r2SCAN+rVV10 gives one Ne atom in amorphous ZnSnO$_{3}$ network (at one cell's bottleneck, in a ring of 2 Sn, 4 Zn and 6 O atoms, centred 1.44 Å from the nearest atom of the undisturbed glass, closest contact Ne to O 2.18 Å, at the transition state) (remark: a learned potential made the glass; bonds of the glass change) a net Bader charge of the neon atom of -0.06 e, a largest shift in position of a host atom of 1.34 Å and an energy cost of deforming the glass of 1.56 eV.